Simulation summary

PBEsol + Landauer transport run on Cl at the Σ5 (210)[001] symmetric tilt grain boundary in fcc Rh, substituting for Rh, 6.19 solute atoms per nm² (remark: the same calculation in r2SCAN missed its lab check on pure metals' clean boundaries; the solute changed the boundary's structure; the solute may have parted the grains) finished: segregation-induced change in GB specific resistance = 1.31 fΩ m², ASR (area-specific resistance) = 1.63 fΩ m², mean reflection coefficient for electrons = 79.3 %, Landauer conductance per unit area = 0.4858 ×10¹⁵ S/m²
r2SCAN + Landauer transport run on S at the Σ5 (310)[001] symmetric tilt grain boundary in fcc Cu, substituting for Cu, 1.24 solute atoms per nm² (remark: this method missed its lab check on pure metals' clean boundaries) finished: segregation-induced change in GB specific resistance = 0.146 fΩ m², ASR (area-specific resistance) = 0.299 fΩ m², mean reflection coefficient for electrons = 25.5 %, Landauer conductance per unit area = 0.8526 ×10¹⁵ S/m²
PBEsol + Landauer transport run on Al-site P in the Σ5 (310)/[001] symmetric tilt GB of RuAl with the CsCl structure, number of solute atoms per unit GB area = 1.18 nm⁻² (remark: the same calculation in r2SCAN missed its lab check on pure metals' clean boundaries; may not be converged) finished: segregation-induced change in GB specific resistance = 0.090 fΩ m², ASR (area-specific resistance) = 2.33 fΩ m², mean reflection coefficient for electrons = 75.4 %, Landauer conductance per unit area = 0.3230 ×10¹⁵ S/m²
PBEsol + Landauer transport run on Ta substituting for Ni at the Σ3 (112)[1-10] symmetric tilt grain boundary in CsCl-type NiAl, number of solute atoms per unit GB area = 2.49 nm⁻² (remark: the same calculation in r2SCAN missed its lab check on pure metals' clean boundaries; may not be converged) finished: segregation-induced change in GB specific resistance = 0.431 fΩ m², ASR (area-specific resistance) = 0.712 fΩ m², mean reflection coefficient for electrons = 42.7 %, Landauer conductance per unit area = 0.6005 ×10¹⁵ S/m²